First-principles data

crystal, case, functional, change in zero-point energy from the adsorbed initial state to the transition state [eV], zero-point energy of the transition state relative to that of the isolated reactants [eV], zero-point energy correction to the adsorption energy before reaction [eV], ΔZPE (separated reactants → separated products) [eV]
"SiO2(101) (α-cristobalite, 4.9 single silanols/nm²)", "reaction O-Sn(NMe2)2(OH)* + H2O → O-Sn(NMe2)(OH)2* + HNMe2 (co-reactant's ligand exchange; following O-H* + Sn(NMe2)4 → O-Sn(NMe2)3* + HNMe2 and then O-Sn(NMe2)3* + H2O → O-Sn(NMe2)2(OH)* + HNMe2; the grafted Sn is bonded to one O of the surface), calculated in a cell of 1.63 square nanometers", r2SCAN+rVV10, -0.07, 0.07, 0.14, 0.09